Simulation summary

Within HSE06+D3(BJ), nitrogen (P-1) (+1.5% uniaxial strain along [010]) is found to have a CBM effective mass of 1.21 mₑ.